Simulation summary

* cubic Hf1 N1 [Fm-3m, #225], Ga diffusion via vacancies, replacing hafnium, with a hafnium-site vacancy as its partner: optB86b-vdW on r²SCAN geometries (remark: not checked against measurements; activation energies built on it missed their lab check) activation energy for migration in three dimensions 3.51 eV, E$_{saddle}$,max (solute hops) − E$_{min}$ (solute–vacancy pair) 1.00 eV
* WC [P-6m2], Sb migration by the vacancy mechanism, on C's site, paired with a vacancy of C: RPBE on r²SCAN geometries (remark: not checked against measurements; activation energies built on it missed their lab check) activation energy for migration within the (001) plane 3.89 eV, upper limit on the migration energy for diffusion in all three dimensions 5.39 eV, E$_{saddle}$,max (solute hops) − E$_{min}$ (solute–vacancy pair) 3.89 eV
* cubic C1 Hf1 [Fm-3m, #225], interstitial Ga diffusion: r2SCAN (remark: not checked against measurements) activation energy for migration in three dimensions 1.98 eV, transition-state solution energy of Ga, highest saddle, vs. elemental bulk Ga 8.86 eV
* orthorhombic Ni2 Si1 [Pnma, #62], Mg diffusion via vacancies, Ni sublattice, paired with V_Ni, lattice parameters b < a < c: PBEsol on r²SCAN geometries (remark: not checked against measurements; activation energies built on it missed their lab check) migration energy along [100] 1.57 eV, upper bound on the migration barrier within the (001) plane 1.69 eV, upper limit on the migration energy for diffusion in all three dimensions 1.87 eV, E$_{saddle}$,max (solute hops) − E$_{min}$ (solute–vacancy pair) 1.32 eV
* tetragonal Al3 Ru2 [I4/mmm, #139], Rh diffusion via vacancies, replacing ruthenium, with a ruthenium-site vacancy as its partner: PBEsol on r²SCAN geometries (remark: not checked against measurements; an upper bound; activation energies built on it missed their lab check) activation energy for migration within the (001) plane 3.22 eV, upper limit on the migration energy for diffusion in all three dimensions 6.72 eV, E$_{saddle}$,max (solute hops) − E$_{min}$ (solute–vacancy pair) 3.01 eV
* diffusion of the pair of substitutional P and a vacancy on Ni sites along the Σ3 (112)[1-10] symmetric tilt grain boundary in CsCl-type NiAl: RPBE (remark: not checked against measurements; a path might leave an antisite behind; a lower path may exist) migration barrier along [11-1] 2.43 eV
* diffusion of the B interstitial or interstitialcy along the Σ3 (111)[1-10] symmetric tilt grain boundary in diamond-cubic Si, q = +1: DD-PBE0 (remark: not checked against measurements; no finite-size charge correction; its electronic state is unsure; not relaxed in its magnetic state) migration barrier along [1-10] 1.00 eV, migration barrier along [11-2] 1.00 eV, lowest-direction migration energy relative to bulk 0.18 eV
* hexagonal B2 Nb1 [P6/mmm, #191], interstitial W diffusion: r2SCAN (remark: not checked against measurements; the ideal crystal is unstable in this method; a lower path may be missing) activation energy for migration within the (001) plane 2.14 eV, activation energy for migration in three dimensions 2.79 eV, transition-state solution energy of W, highest saddle, vs. elemental bulk W 12.56 eV, diffusion barrier between interstitial sites, excluding paths that rest on a host atom's site 1.49 eV
* diffusion of the substitutional Ti–Al-vacancy pair along the Σ3 (111)[1-10] STGB of CsCl-type RhAl: RPBE (remark: not checked against measurements) migration barrier along [1-10] 2.42 eV, migration barrier along [11-2] 2.42 eV, lowest-direction migration energy relative to bulk -0.20 eV, migration barrier in the easiest direction minus the bulk's, plus the segregation energy -1.18 eV
* tetragonal N5 Ta4 [I4/m, #87], interstitial Y diffusion: optB86b-vdW on r²SCAN geometries (remark: not checked against measurements; a lower path may be missing) migration energy along [001] 5.16 eV, upper limit on the migration energy for diffusion in all three dimensions 5.31 eV, transition-state solution energy of Y, highest saddle, vs. elemental bulk Y 4.87 eV
* Mg1 O1, vacancy-assisted diffusion of substitutional Be on Mg sites, path: the lowest for long-range travel, charge -2: r2SCAN (remark: not checked against measurements) migration barrier 1.97 eV
* orthorhombic C1 Mo2 [Pbcn, #60], Ag diffusion via vacancies, on the Mo site, paired with a V_Mo, axes a < c < b: optB86b-vdW on r²SCAN geometries (remark: not checked against measurements; activation energies built on it missed their lab check) activation energy for migration in three dimensions 2.96 eV, E$_{saddle}$,max (solute hops) − E$_{min}$ (solute–vacancy pair) 1.33 eV
* diffusion of the pair of substitutional Cl and a vacancy on Si sites along the coincidence interface of tetragonal MoSi2(110) with Ti-terminated TiN(111), lattices matched 4:9 by surface cells, in-plane rotation 0.1°, TiN lattice strained to fit by 0.9% and 0.6%: RPBE (remark: the same calculation in r2SCAN missed its lab check; an idealized interface) migration barrier along [-111] 3.46 eV, E$_{m}$ (in-plane, ⊥ [-111]) 3.46 eV, lowest-direction migration energy relative to bulk 2.09 eV, migration barrier in the easiest direction minus the bulk's, plus the segregation energy -0.16 eV
* hexagonal B2 Ti1 [P6/mmm, #191], Ca diffusion via vacancies, replacing titanium, with a titanium-site vacancy as its partner: RPBE on r²SCAN geometries (remark: not checked against measurements; activation energies built on it missed their lab check) activation energy for migration within the (001) plane 5.56 eV, upper limit on the migration energy for diffusion in all three dimensions 9.05 eV, E$_{saddle}$,max (solute hops) − E$_{min}$ (solute–vacancy pair) 3.36 eV
* hexagonal Re [P6$_{3}$/mmc, #194], Sb diffusion via vacancies, replacing rhenium, with a rhenium-site vacancy as its partner: RPBE on r²SCAN geometries (remark: not checked against measurements) migration energy along [001] 1.97 eV, upper limit on the migration energy for diffusion in all three dimensions 2.01 eV, E$_{saddle}$,max (solute hops) − E$_{min}$ (solute–vacancy pair) 0.90 eV, impurity–vacancy binding energy (positive if attractive) 0.63 eV
* V2N [P-31m], Ag migration by the vacancy mechanism, on V's site, paired with a vacancy of V: PBEsol on r²SCAN geometries (remark: not checked against measurements; activation energies built on it missed their lab check) activation energy for migration in three dimensions 2.83 eV, E$_{saddle}$,max (solute hops) − E$_{min}$ (solute–vacancy pair) 1.45 eV